First-principles data

Crystal; Symmetry; Method; Calculated direct gap E_g,dir [eV]
SrNa6F8; #148; r2SCAN+D3(BJ); 6.342
Na2YScSeS3; #6; HSE06; 2.759